First-principles data

At the r2SCAN + T-matrix and Boltzmann transport level, In-site Sb in InP (indium(III) phosphide) (charge +1, 1 unpaired electron, no free-carrier scattering, 1e20 defects/cm³) (remark: this method missed its lab check on dopants that give free carriers; the defect's scattering is probably a little low; leaves out scattering by the defect's spin or reorientation) shows an average inverse relaxation time for phonon-defect scattering at 0.5 THz (force-constant change ΔK only) of 0.42 ns⁻¹, an average inverse relaxation time for phonon-defect scattering at 1 THz (force-constant change ΔK only) of 15 ns⁻¹, an average inverse relaxation time for phonon-defect scattering at 1.5 THz (force-constant change ΔK only) of 120 ns⁻¹, an average inverse relaxation time for phonon-defect scattering at 2 THz (force-constant change ΔK only) of 42 ns⁻¹ and an average inverse relaxation time for phonon-defect scattering at 3 THz (force-constant change ΔK only) of 17 ns⁻¹.
At the HSE06 (partly with r2SCAN force constants) + T-matrix and Boltzmann transport level, a Si interstitial defect in α-aluminum oxide [R-3c] (charge +4, no free-carrier scattering, 1e20 defects/cm³) (remark: the same calculation in r2SCAN missed its lab check on dopants that give free carriers; the defect's scattering is probably a little low) shows an average inverse relaxation time for phonon-defect scattering at 2 THz (force-constant change ΔK only) of 3.0 ns⁻¹, an average inverse relaxation time for phonon-defect scattering at 3 THz (force-constant change ΔK only) of 15 ns⁻¹, an average inverse relaxation time for phonon-defect scattering at 4 THz (force-constant change ΔK only) of 48 ns⁻¹, an average inverse relaxation time for phonon-defect scattering at 6 THz (force-constant change ΔK only) of 310 ns⁻¹, an average inverse relaxation time for phonon-defect scattering at 8 THz (force-constant change ΔK only) of 260 ns⁻¹ and an average inverse relaxation time for phonon-defect scattering at 12 THz (force-constant change ΔK only) of 290 ns⁻¹.
According to PBEsol (partly with r2SCAN force constants) + T-matrix and Boltzmann transport, Mo on B's site in cubic BAs [F-43m] (charge +1, 2 unpaired electrons, no free-carrier scattering, 1e20 defects/cm³) (remark: the same calculation in r2SCAN missed its lab check on dopants that give free carriers; leaves out scattering by the defect's spin or reorientation; from a small supercell, whose images affect the defect strongly) has an average inverse relaxation time for phonon-defect scattering at 1.5 THz (force-constant change ΔK only) of 1.2 ns⁻¹, an average inverse relaxation time for phonon-defect scattering at 2 THz (force-constant change ΔK only) of 5.1 ns⁻¹, an average inverse relaxation time for phonon-defect scattering at 3 THz (force-constant change ΔK only) of 230 ns⁻¹, an average inverse relaxation time for phonon-defect scattering at 4 THz (force-constant change ΔK only) of 130 ns⁻¹, an average inverse relaxation time for phonon-defect scattering at 6 THz (force-constant change ΔK only) of 71 ns⁻¹ and an average inverse relaxation time for phonon-defect scattering at 8 THz (force-constant change ΔK only) of 42 ns⁻¹.
At the r2SCAN + T-matrix and Boltzmann transport level, Ga-site B in β-gallium(III) oxide (tetrahedral Ga site, neutral, B relaxed off the site, 1e20 defects/cm³) (remark: this method missed its lab check; the longest shear waves are probably too slow) shows an average inverse relaxation time for phonon-defect scattering at 1 THz (force-constant change ΔK only) of 0.31 ns⁻¹.
According to HSE06 (partly with r2SCAN force constants) + T-matrix and Boltzmann transport, Al-site Ti in AlN (aluminum nitride) (charge +1, no free-carrier scattering, 1e20 defects/cm³) (remark: the same calculation in r2SCAN missed its lab check on dopants that give free carriers; the defect's scattering is probably a little low) has an average inverse relaxation time for phonon-defect scattering at 2 THz (force-constant change ΔK only) of 0.14 ns⁻¹, an average inverse relaxation time for phonon-defect scattering at 3 THz (force-constant change ΔK only) of 0.67 ns⁻¹, an average inverse relaxation time for phonon-defect scattering at 4 THz (force-constant change ΔK only) of 1.9 ns⁻¹, an average inverse relaxation time for phonon-defect scattering at 6 THz (force-constant change ΔK only) of 9.5 ns⁻¹, an average inverse relaxation time for phonon-defect scattering at 8 THz (force-constant change ΔK only) of 25 ns⁻¹ and an average inverse relaxation time for phonon-defect scattering at 12 THz (force-constant change ΔK only) of 18 ns⁻¹.
According to PBEsol (partly with r2SCAN force constants) + T-matrix and Boltzmann transport, an Al interstitial defect in diamond (carbon) (charge +2, 1 unpaired electron, no free-carrier scattering, 1e20 defects/cm³) (remark: the same calculation in r2SCAN missed its lab check on dopants that give free carriers; leaves out scattering by the defect's spin or reorientation; from a small supercell, whose images affect the defect strongly) has an average inverse relaxation time for phonon-defect scattering at 4 THz (force-constant change ΔK only) of 0.81 ns⁻¹, an average inverse relaxation time for phonon-defect scattering at 6 THz (force-constant change ΔK only) of 4.8 ns⁻¹, an average inverse relaxation time for phonon-defect scattering at 8 THz (force-constant change ΔK only) of 19 ns⁻¹, an average inverse relaxation time for phonon-defect scattering at 12 THz (force-constant change ΔK only) of 140 ns⁻¹, an average inverse relaxation time for phonon-defect scattering at 16 THz (force-constant change ΔK only) of 220 ns⁻¹ and an average inverse relaxation time for phonon-defect scattering at 24 THz (force-constant change ΔK only) of 220 ns⁻¹.
According to HSE06 (partly with r2SCAN force constants) + T-matrix and Boltzmann transport, P-site N in zinc-blende boron phosphide (neutral, 1e20 defects/cm³) (remark: the same calculation in r2SCAN missed its lab check) has an average inverse relaxation time for phonon-defect scattering at 1.5 THz (force-constant change ΔK only) of 0.0019 ns⁻¹, an average inverse relaxation time for phonon-defect scattering at 2 THz (force-constant change ΔK only) of 0.0067 ns⁻¹, an average inverse relaxation time for phonon-defect scattering at 3 THz (force-constant change ΔK only) of 0.045 ns⁻¹, an average inverse relaxation time for phonon-defect scattering at 4 THz (force-constant change ΔK only) of 0.20 ns⁻¹, an average inverse relaxation time for phonon-defect scattering at 6 THz (force-constant change ΔK only) of 1.9 ns⁻¹ and an average inverse relaxation time for phonon-defect scattering at 8 THz (force-constant change ΔK only) of 12 ns⁻¹.
According to PBEsol (partly with r2SCAN force constants) + T-matrix and Boltzmann transport, Fe on Zn's site in ZnInGaO4 [R3m] (ordered model, charge +2, 4 unpaired electrons, no free-carrier scattering, 1e20 defects/cm³) (remark: the same calculation in r2SCAN missed its lab check on dopants that give free carriers; the defect's scattering is probably a little low; leaves out scattering by the defect's spin or reorientation; the real, disordered material conducts heat much less well) has an average inverse relaxation time for phonon-defect scattering at 0.5 THz (force-constant change ΔK only) of 0.038 ns⁻¹, an average inverse relaxation time for phonon-defect scattering at 1 THz (force-constant change ΔK only) of 0.54 ns⁻¹, an average inverse relaxation time for phonon-defect scattering at 1.5 THz (force-constant change ΔK only) of 4.5 ns⁻¹, an average inverse relaxation time for phonon-defect scattering at 2 THz (force-constant change ΔK only) of 120 ns⁻¹, an average inverse relaxation time for phonon-defect scattering at 3 THz (force-constant change ΔK only) of 41 ns⁻¹ and an average inverse relaxation time for phonon-defect scattering at 4 THz (force-constant change ΔK only) of 57 ns⁻¹.
According to r2SCAN + T-matrix and Boltzmann transport, Be on C's site in 3C-SiC [F-43m] (charge +4, Be relaxed off the site, like an interstitial beside a vacancy, no free-carrier scattering, 1e20 defects/cm³) (remark: this method missed its lab check on dopants that give free carriers; the defect's scattering is probably a little low) has an average inverse relaxation time for phonon-defect scattering at 2 THz (force-constant change ΔK only) of 0.31 ns⁻¹, an average inverse relaxation time for phonon-defect scattering at 3 THz (force-constant change ΔK only) of 2.0 ns⁻¹, an average inverse relaxation time for phonon-defect scattering at 4 THz (force-constant change ΔK only) of 9.5 ns⁻¹, an average inverse relaxation time for phonon-defect scattering at 6 THz (force-constant change ΔK only) of 250 ns⁻¹, an average inverse relaxation time for phonon-defect scattering at 8 THz (force-constant change ΔK only) of 160 ns⁻¹ and an average inverse relaxation time for phonon-defect scattering at 12 THz (force-constant change ΔK only) of 150 ns⁻¹.
According to PBEsol (partly with r2SCAN force constants) + T-matrix and Boltzmann transport, Sn-site Hf in tetragonal rutile stannic oxide (neutral, 1e20 defects/cm³) (remark: the same calculation in r2SCAN missed its lab check) has an average inverse relaxation time for phonon-defect scattering at 1.5 THz (force-constant change ΔK only) of 0.14 ns⁻¹, an average inverse relaxation time for phonon-defect scattering at 2 THz (force-constant change ΔK only) of 1.1 ns⁻¹, an average inverse relaxation time for phonon-defect scattering at 3 THz (force-constant change ΔK only) of 29 ns⁻¹, an average inverse relaxation time for phonon-defect scattering at 4 THz (force-constant change ΔK only) of 12 ns⁻¹, an average inverse relaxation time for phonon-defect scattering at 6 THz (force-constant change ΔK only) of 9.3 ns⁻¹ and an average inverse relaxation time for phonon-defect scattering at 8 THz (force-constant change ΔK only) of 25 ns⁻¹.
According to HSE06 (partly with r2SCAN force constants) + T-matrix and Boltzmann transport, Nb on Ge's site in zinc-blende GeSi [F-43m] (ordered model, charge -1, 2 unpaired electrons, no free-carrier scattering, 1e20 defects/cm³) (remark: the same calculation in r2SCAN missed its lab check on dopants that give free carriers; leaves out scattering by the defect's spin or reorientation; from a small supercell, whose images affect the defect strongly; the real, disordered material conducts heat much less well) has an average inverse relaxation time for phonon-defect scattering at 0.5 THz (force-constant change ΔK only) of 0.036 ns⁻¹, an average inverse relaxation time for phonon-defect scattering at 1 THz (force-constant change ΔK only) of 0.61 ns⁻¹, an average inverse relaxation time for phonon-defect scattering at 1.5 THz (force-constant change ΔK only) of 3.7 ns⁻¹, an average inverse relaxation time for phonon-defect scattering at 2 THz (force-constant change ΔK only) of 19 ns⁻¹, an average inverse relaxation time for phonon-defect scattering at 3 THz (force-constant change ΔK only) of 140 ns⁻¹ and an average inverse relaxation time for phonon-defect scattering at 4 THz (force-constant change ΔK only) of 71 ns⁻¹.
According to HSE06 (partly with r2SCAN force constants) + T-matrix and Boltzmann transport, Sn on Si's site in beta-Si3N4 [P63/m] (charge -2, Sn relaxed off the site, like an interstitial beside a vacancy, no free-carrier scattering, 1e20 defects/cm³) (remark: the same calculation in r2SCAN missed its lab check on dopants that give free carriers; the defect's scattering is probably a little low; this method makes the pure crystal's conductivity far too high) has an average inverse relaxation time for phonon-defect scattering at 2 THz (force-constant change ΔK only) of 1.1 ns⁻¹, an average inverse relaxation time for phonon-defect scattering at 3 THz (force-constant change ΔK only) of 17 ns⁻¹, an average inverse relaxation time for phonon-defect scattering at 4 THz (force-constant change ΔK only) of 20 ns⁻¹, an average inverse relaxation time for phonon-defect scattering at 6 THz (force-constant change ΔK only) of 180 ns⁻¹, an average inverse relaxation time for phonon-defect scattering at 8 THz (force-constant change ΔK only) of 180 ns⁻¹ and an average inverse relaxation time for phonon-defect scattering at 12 THz (force-constant change ΔK only) of 170 ns⁻¹.
According to PBEsol (partly with r2SCAN force constants) + T-matrix and Boltzmann transport, Hf-site Li in monoclinic hafnia (charge -3, no free-carrier scattering, 1e20 defects/cm³) (remark: the same calculation in r2SCAN missed its lab check on dopants that give free carriers; the defect's scattering is probably a little low; the host's anharmonic force constants fit less well than usual; rough, as an atom is too loosely held to be harmonic) has an average inverse relaxation time for phonon-defect scattering at 1.5 THz (force-constant change ΔK only) of 65 ns⁻¹, an average inverse relaxation time for phonon-defect scattering at 2 THz (force-constant change ΔK only) of 68 ns⁻¹, an average inverse relaxation time for phonon-defect scattering at 3 THz (force-constant change ΔK only) of 92 ns⁻¹, an average inverse relaxation time for phonon-defect scattering at 4 THz (force-constant change ΔK only) of 88 ns⁻¹, an average inverse relaxation time for phonon-defect scattering at 6 THz (force-constant change ΔK only) of 110 ns⁻¹ and an average inverse relaxation time for phonon-defect scattering at 8 THz (force-constant change ΔK only) of 110 ns⁻¹.
According to HSE06 (partly with r2SCAN force constants) + T-matrix and Boltzmann transport, Mg-site Co in MgO (magnesia) (neutral, 3 unpaired electrons, 1e20 defects/cm³) (remark: the same calculation in r2SCAN missed its lab check; leaves out scattering by the defect's spin or reorientation) has an average inverse relaxation time for phonon-defect scattering at 2 THz (force-constant change ΔK only) of 0.038 ns⁻¹, an average inverse relaxation time for phonon-defect scattering at 3 THz (force-constant change ΔK only) of 0.19 ns⁻¹, an average inverse relaxation time for phonon-defect scattering at 4 THz (force-constant change ΔK only) of 0.63 ns⁻¹, an average inverse relaxation time for phonon-defect scattering at 6 THz (force-constant change ΔK only) of 3.6 ns⁻¹, an average inverse relaxation time for phonon-defect scattering at 8 THz (force-constant change ΔK only) of 20 ns⁻¹ and an average inverse relaxation time for phonon-defect scattering at 12 THz (force-constant change ΔK only) of 32 ns⁻¹.
At the r2SCAN + T-matrix and Boltzmann transport level, Ga-site vanadium in GaAs (gallium(III) arsenide) (neutral, 2 unpaired electrons, 1e20 defects/cm³) (remark: this method missed its lab check; leaves out scattering by the defect's spin or reorientation) shows an average inverse relaxation time for phonon-defect scattering at 0.5 THz (force-constant change ΔK only) of 0.020 ns⁻¹, an average inverse relaxation time for phonon-defect scattering at 1 THz (force-constant change ΔK only) of 0.40 ns⁻¹, an average inverse relaxation time for phonon-defect scattering at 1.5 THz (force-constant change ΔK only) of 3.0 ns⁻¹, an average inverse relaxation time for phonon-defect scattering at 2 THz (force-constant change ΔK only) of 16 ns⁻¹, an average inverse relaxation time for phonon-defect scattering at 3 THz (force-constant change ΔK only) of 16 ns⁻¹ and an average inverse relaxation time for phonon-defect scattering at 4 THz (force-constant change ΔK only) of 1.6 ns⁻¹.
At the PBEsol (partly with r2SCAN force constants) + T-matrix and Boltzmann transport level, H on O's site in bixbyite In2O3 [Ia-3] (charge +1, no free-carrier scattering, 1e20 defects/cm³) (remark: the same calculation in r2SCAN missed its lab check on dopants that give free carriers; the defect's scattering is probably a little low; rough, as an atom is too loosely held to be harmonic) shows an average inverse relaxation time for phonon-defect scattering at 0.5 THz (force-constant change ΔK only) of 0.11 ns⁻¹, an average inverse relaxation time for phonon-defect scattering at 1 THz (force-constant change ΔK only) of 2.5 ns⁻¹, an average inverse relaxation time for phonon-defect scattering at 1.5 THz (force-constant change ΔK only) of 36 ns⁻¹, an average inverse relaxation time for phonon-defect scattering at 2 THz (force-constant change ΔK only) of 73 ns⁻¹, an average inverse relaxation time for phonon-defect scattering at 3 THz (force-constant change ΔK only) of 47 ns⁻¹ and an average inverse relaxation time for phonon-defect scattering at 4 THz (force-constant change ΔK only) of 55 ns⁻¹.